First-principles data

| Formula | Symmetry | Functional | Calculated band gap [eV] |
|---|---|---|---|
| LiCu3SiS4 | P-43m | DFT-HSE06 | 2.15 |